With rev-vdW-DF2//r2SCAN+rVV10, we obtain for the reaction [C2H3O2]* + TiCl4 → Cl* + [C2H3O2]TiCl3 at a full inhibitor layer of acetic acid (bound by AcOH + OH* → C2H3O2* + H2O; 3.4 per nm²), less one molecule per cell, on amorphous SiO₂ surface with an OH density of 4.1 nm⁻² (supercell area of 1.45 nm²) (remark: not checked against measurements; one patch of a glass that a learned potential made; the slab has a lower form) a ΔE, separated reactants → adsorbed products of -0.46 eV and a net reaction energy with reactants and products at infinite separation of 0.29 eV.